{"formula": "vacuum-separated HfO2 (011) slab containing 8 cation planes and constructed from the antipolar orthorhombic structure (space group Pbca)", "case": "indexing cell 10.0 Å × 5.2 Å × 5.0 Å, H2O uptake of 6 per 72 Å² per side", "xc": "PBEsol on r²SCAN+rVV10 geometries", "remark": "not checked against measurements", "ΔE vs. bulk m-phase (P21/c) and free H2O at 0 K [meV per cation]": -22.2, "ΔE_bulk of the parent phase relative to the m-phase (P21/c) [meV per cation]": 42.3}
{"formula": "vacuum-separated ZrO2 (210) slab containing 8 cation planes and constructed from the antipolar orthorhombic structure (space group Pbca)", "case": "indexing cell 10.1 Å × 5.3 Å × 5.1 Å, H2O uptake of 3 per 74 Å² per side", "xc": "r²SCAN on r²SCAN+rVV10 geometries", "remark": "not checked against measurements", "ΔE vs. bulk m-phase (P21/c) and free H2O at 0 K [meV per cation]": 176.2, "ΔE_bulk of the parent phase relative to the m-phase (P21/c) [meV per cation]": 39.8}